First-principles data

| crystal | symmetry | case | theory | result | experimental value |
|---|---|---|---|---|---|
| NbN | P63mc | - | PBE | crystallographic density D_x 6.701 g/cc; average nearest-neighbor distance 1.984 Å; lattice parameter along the a axis 3.189 Å; unit-cell parameter c 6.015 Å; shortest interatomic distance involving Nb 1.984 Å | NbN (hexagonal): density = 8.43 g/cm³ |
| Mo2Cu | Fm-3m | - | PBE | crystallographic density D_x 8.659 g/cc; average nearest-neighbor distance 2.515 Å; lattice parameter along the a axis 5.808 Å; average nearest-neighbor distance at the 8-coordinate Cu site 2.515 Å | - |
| Ca2PbH6 | P-3m1 | - | PBE | crystallographic density D_x 3.859 g/cc; average nearest-neighbor distance 2.358 Å; lattice parameter along the a axis 3.910 Å; unit-cell parameter c 9.536 Å; H-site bond distance averaged over the first neighbor shell 2.585 Å | - |
| Zr2SSe3 | P3m1 | - | PBE+D3(BJ) | crystallographic density D_x 5.281 g/cc; average nearest-neighbor distance 2.659 Å; lattice parameter along the a axis 3.633 Å; average nearest-neighbor distance at the 6-coordinate Zr site 2.672 Å | - |
| InBSb2 | P3m1 | - | PBEsol | crystallographic density D_x 6.375 g/cc; average nearest-neighbor distance 2.498 Å; lattice parameter along the a axis 3.564 Å; unit-cell parameter c 26.22 Å; average nearest-neighbor distance at the 4-coordinate B site 2.225 Å | - |
| L12 TaCo3 | Pm-3m | -1.5% biaxial strain in the (110) plane | PBEsol | crystallographic density D_x 13.03 g/cc; average nearest-neighbor distance 2.505 Å; d_min(Ta–first shell) 2.505 Å; longest Ta–X distance (X = first-shell neighbor) 2.569 Å; lattice strain perpendicular to the (110) planes 1.020 % | unstrained TaCo3 (α, Cu3Au type, Pm-3m): density = 12.25 g/cm³ (X-ray density, metastable phase, X-ray diffraction) |
| β-LiPb | Pm-3m | - | PBEsol | crystallographic density D_x 8.262 g/cc; average nearest-neighbor distance 3.035 Å; lattice parameter along the a axis 3.504 Å; average nearest-neighbor distance at the 8-coordinate Pb site 3.035 Å | a = 3.52 Å (CsCl type) |
| C15 LaIr2 | - | -4.5% (001) biaxial strain | PBE | crystallographic density D_x 15.61 g/cc; average nearest-neighbor distance 2.772 Å; d_min(Ir–first shell) 2.612 Å; longest Ir–X distance (X = first-shell neighbor) 2.752 Å; lattice strain perpendicular to the (001) planes 5.515 % | - |